First-principles data

dried amorphous SiO2 substrate with exposed, strained silicon sites and 1.4 × 10¹⁴ free OH groups per cm², Al atom (bonded to 3 C, and to O of the surface) of intact adsorbed AlEt3, θ = 0.69 nm⁻²; HSE06 ΔSCF on r2SCAN+rVV10 geometries (remark: not checked against measurements; one small patch, and a learned potential made the glass; the surface is metastable, as it has a lower form; at best metastable, as a reacted form is lower); Al 2p3/2 binding energy shift with respect to Al bound to 3 C in gas-phase triethylaluminum -1.29 eV
cubic diamond (carbon), silver substitutional, charge +1, spin 1, about C3v symmetry, nucleus: C with 4 C at 1.53 to 1.55 Å, 2.29 Å from the atom with the most spin, mean of 3 alike; PBEsol on HSE06 geometries; isotropic HFCC for ¹³C 10.3 MHz; anisotropic ¹³C HFC A_aniso (A∥ = A_iso + 2A_aniso) 1.65 MHz; Voronoi atomic spin population ρ 0.025 electrons
monoclinic zirconium dioxide (space group P21/c, monoclinic), hydrogen interstitial neighboring zirconium-site calcium, charge 0, spin 1/2, about C1 symmetry, nucleus: O with 3 Zr at 2.11 to 2.17 Å and 1 O at 2.30 Å, 2.3 Å from the atom with the most spin; PBEsol on HSE06 geometries (remark: this charge is never the stable one); a_iso(¹⁷O) -35.3 MHz; ¹⁷O dipolar hyperfine coupling T (A∥ = a_iso + 2T) -50.4 MHz; ¹⁷O C_Q -5.02 MHz; Voronoi atomic spin population ρ 0.328 electrons
hydroxylated monoclinic HfO2(-111), with 2.3 terminal OH and 2.3 bridging OH per nm², band of the bend of OH bonded to two Hf (the higher in wavenumber of 2 such; one mode per cell) at the reacting site after the step O-H* + ZrCl4 → O-ZrCl3* + HCl, 1.3 nm² cell; GGA-PBEsol (remark: not checked against measurements; the product may have lower forms); infrared intensity per cell for polarization perpendicular to the surface 0.3 km/mol
silicon carbide (SiC) (space group P63mc, hexagonal), O interstitial at the C-core 90° basal Shockley partial dislocation, 4H polytype, Burgers vector 1/3⟨1-100⟩, line along ⟨11-20⟩, glide plane (0001), core structure: glide set, with the double-period reconstruction, one defect per 12.3 Å of line; r²SCAN; nearest-neighbor distance of O in bulk, q = 0 1.41 Å; Lowdin charge of O, bulk defect in charge state 0 -0.57 e; defect-induced volume change upon relaxation in the bulk, charge 0 10.0 Å^3
uncovered (110) face of molybdenum, C atom (bonded to N and 3 C; one of 2 alike) of intact adsorbed Mo(NtBu)2(NMe2)2, θ = 0.65 nm⁻²; RPBE ΔSCF on r2SCAN+rVV10 geometries (remark: its lab check passed, but had no case like this; at best metastable, as a reacted form is lower); C 1s core-level binding energy (CLBE, Fermi-level reference, aligned to one measured peak) 286.04 eV
Ge–Si bond scission in GeH2(OH)-SiH3, a molecular model of SiGe, via acidic hydrolysis with H3O⁺ in water, with 3 extra water molecules treated explicitly, 1 mol L⁻¹ etchant, direct pathway involving no adduct; LC-ωPBE-D3(BJ)/SMD//B3LYP-D4 (remark: this method missed its lab check; probably too high, as the hydronium must stay beside the bond; ωB97M-V's barriers for Ge and SiGe are far above those from measured etch rates); Gibbs free energy barrier at 25 °C (largest rise from the reactants or any preceding minimum) 209.5 kJ mol⁻¹; log10 of the pseudo-first-order Eyring rate constant per bond in s⁻¹ at 25 °C and 1 mol/L etchant -23.9
zinc-blende CdS (space group F-43m), I on S's site; HSE06 + a hydrogenic model with r2SCAN's band mass (remark: this method missed its lab check); (1+/0) charge transition level above the VBM 2.08 eV; (1+/0) charge transition level below the CBM 0.03 eV [lab value: CdS (P63mc): defect level below the conduction band = 0.03 eV (for I, donor, on S site), defect level below the conduction band = 0.03 eV (for I, donor, S site)]
a single Ru adatom at an A step (with a square microfacet), with W in every third site of its edge, of Ru(0001); transition-state theory on r2SCAN+rVV10 with PBEsol's prefactor (remark: this method missed its lab check on barriers; the slab's magnetism may be an artefact; the added element's arrangement is assumed); terrace site-to-site jump frequency per path at 25 °C 7000 s⁻¹; terrace site-to-site jump frequency per path at 100 °C 390000 s⁻¹; terrace site-to-site jump frequency per path at 250 °C 3.8e+07 s⁻¹; terrace site-to-site jump frequency per path at 400 °C 4.8e+08 s⁻¹
gas-phase dissociative electron attachment e⁻ + WCl5(NEt2) → WCl5 + NEt2⁻; r2SCAN-D4//ωB97X-D3(BJ) (remark: not checked against measurements); thermochemical threshold at 0 K 1.59 eV
alpha-aluminum oxide, aluminum-site zinc neighboring aluminum-site lanthanum, charge-state-specific ground-state geometry; DD-r2SCAN (remark: not checked against measurements); (0/1−) charge transition level above the VBM 2.65 eV; pressure coefficient of ε(0/-1) − E_V 3 meV/GPa; pressure coefficient of E_C − ε(0/-1) 47 meV/GPa
single Sn adatom on TiN(111) with 1 ML of O occupying the sites of the next N layer; r2SCAN+rVV10 (remark: this method missed its lab check on barriers; an idealized termination); surface migration energy by the hopping mechanism, easiest direction 0.335 eV